Calculated properties

We ran DFT-r2SCAN on an As dopant on a Si site (AsSi) in quartz (silicon(IV) oxide) [P3₂21] (charge -1, atom: As with 4 O at 1.83 to 1.94 Å, part of the defect) and found that its ground-state partial charge on arsenic from Bader analysis is 1.86 e. We ran ωB97M-V/SMD//B3LYP-D4 with 12 explicit outer waters and a learned potential's vibrations on the aqueous conversion of [Cu(SO4)(OH)(H2O)4]⁻ (octahedral, doublet, ligand bound by 1 sulfuryl O) to [Cu(SO4)(OH)(H2O)2]⁻ (square pyramidal, doublet, ligand bound by 2 sulfuryl O) (balanced by liquid water; ligand, in any protonation state: sulfate) (remark: not checked against measurements; unsure by about 10 kJ/mol) and found that its standard free energy change ΔG° at 25 °C is 19.0 kJ/mol. We ran LAK on r2SCAN geometries on an O atom (bonded to 2 In, 1 Ga and 1 Zn; 3.67 Å from the defect) at interstitial H (charge +1; as a hydroxyl; nearest metals In at 2.4 Å, In at 2.5 Å, Ga at 2.6 Å, In at 2.8 Å and In at 3.0 Å) in amorphous InGaZnO_x (In/Ga/Zn molar ratio 2/1/1) (remark: such values missed their lab check; a learned potential made the glass) and found that its ¹⁷O quadrupole coupling constant (C_Q) is -2.14 MHz. We ran r2SCAN-D4//ωB97X-D3(BJ) on the gas-phase dissociative ionization e⁻ + Ti(NHMe)(OMe)3 → Ti(NHMe)(OMe)2 + OCH3⁺ (rearranged) + 2 e⁻ (remark: not checked against measurements) and found that its thermochemical onset at 0 K is 11.54 eV. When a Ga atom (with a share of the trapped electrons; neighbours O at 1.86, 1.88 and 2.03 Å; nearest metal Zn at 2.42 Å; 1.43 Å from the defect) at an O vacancy (charge 0; the missing O was bonded to 1 Ga and 2 Zn; nearest metals Ga at 1.4 Å, Zn at 1.8 Å, Ga at 2.9 Å, Zn at 3.1 Å and Ga at 3.8 Å) in low-density amorphous structure of InGaZnO₄ at 5.53 grams per cubic centimetre is calculated with HSE06 ΔSCF on r2SCAN geometries (remark: not checked against measurements; a learned potential made the glass), the Ga 2p core-level shift (CLS) from the mean Ga binding energy in the pristine film is -0.87 eV. We ran scalar-relativistic r2SCAN on a single gas-phase pair of neutral O and Rb atoms (classical trajectories on the repulsive branch of the lowest potential curve found, O impinging on stationary Rb, laboratory impact energy) (remark: not checked against measurements) and found that its nuclear stopping cross-section εn at an incident energy of 119 eV is 82.7 eV Å², its nuclear stopping cross-section εn at an incident energy of 356 eV is 150 eV Å², its nuclear stopping cross-section εn at an incident energy of 1187 eV is 239 eV Å² and its nuclear stopping cross-section εn at an incident energy of 3562 eV is 317 eV Å². We ran ωB97M-V/C-PCM//B3LYP-D4 on the wet-etch step in which aqueous HF cleaves the Si-Si bond of the Si(GeH₃)₂(OH)-SiH₃ cluster representing SiGe (plus 3 explicit H2O, etchant conc. 1 M, proceeding associatively) (remark: this method missed its lab check) and found that its Gibbs free energy of association of the separated reactants into the reactant complex at 25 °C is 23.7 kJ/mol, its ΔG(separated reactants → TS1) for Si-F formation with 2 H transfers at 25 °C is 69.6 kJ/mol, its ΔG(INT) vs. separated reactants (adduct, 25 °C) is 65.2 kJ/mol, its free energy of the second transition state (Si–Si bond breaking, 2 hydrogen transfers) with respect to the isolated reactants at 25 °C is 109.1 kJ/mol and its relative free energy of the product complex (PC) at 25 °C, with the sum of the isolated reactants set to zero is -85.2 kJ/mol. When a F–vacancy defect pair (FO–VGe) in argutite (germanium(IV) oxide) (charge -2, spin 1/2, about Cs symmetry, nucleus: Ge with 6 O at 1.74 to 1.97 Å, 1.91 Å from the atom with the most spin) is calculated with DFT-HSE06, the ⁷³Ge quadrupolar coupling constant is 35.6 MHz, the η is 0.24, the spin density integrated over the atom's Voronoi cell is -0.008 electrons, the PAW-sphere s spin population of the atom is -0.004 electrons, the net p-electron spin within the atom's projector augmented-wave sphere is -0.009 electrons and the d-orbital spin population in the atom's PAW sphere is -0.001 electrons. We ran r2SCAN+rVV10//rev-vdW-DF2 on AlCl₂F/IrAl(110) with mixed Al/Ir termination (remark: the same calculation in rev-vdW-DF2 missed its lab check) and found that its adsorption energy (negative values indicate binding) is -2.50 eV and its E_form using solid Al and HCl, HF and H₂ gases as references is -5.85 eV. We ran DFT-r2SCAN on Zn migration by the interstitial mechanism in Cu2O [Pn-3m] (path: the lowest for long-range travel, charge 0) (remark: a rival form or path lies close; not checked against measurements) and found that its diffusion barrier at -1.5% volume change under isotropic (hydrostatic) strain is 0.777 eV, its diffusion barrier at +1.5% volume change under isotropic (hydrostatic) strain is 0.675 eV, its migration energy at -2% biaxial strain in the (001) plane for the most favorable orientation is 0.760 eV, its migration energy at +2% biaxial strain in the (001) plane for the most favorable orientation is 0.717 eV, its activation energy for migration in the most favorable orientation, uniaxially stressed along [110] to -1% strain is 0.690 eV and its activation energy for migration in the most favorable orientation, uniaxially stressed along [110] to +1% strain is 0.684 eV. We ran transition-state theory on rev-vdW-DF2//r2SCAN+rVV10 on the reaction O-H* + O-ZnEt* → (O)2Zn* + C2H6 (later ligand exchange; following O-H* + ZnEt2 → O-ZnEt* + C2H6; the grafted Zn is bonded to one O and one OH of the surface) on hydroxylated monoclinic HfO2(-111), with 2.3 terminal OH and 2.3 bridging OH per nm² (1.31 nm² cell) (remark: r2SCAN+rVV10 missed its lab check on barriers) and found that its lg(k/s⁻¹) at 100 °C is -9.4, its lg(k/s⁻¹) at 200 °C is -4.8, its lg(k/s⁻¹) at 300 °C is -1.8 and its lg(k/s⁻¹) at 400 °C is 0.3. We ran harmonic transition-state theory on r2SCAN+rVV10//rev-vdW-DF2 on the reaction CH3N(CH2)CH3* → CH3N(CH2)CH2* + H* on Ni(111) (remark: the same calculation in rev-vdW-DF2 missed its lab check on barriers) and found that its log10(kf/s⁻¹) at 200 °C is 5.6, its log10(kf/s⁻¹) at 300 °C is 6.8, its log10(kf/s⁻¹) at 400 °C is 7.7 and its log10 kb (s⁻¹ per site, unit coverages) at 300 °C is 6.3.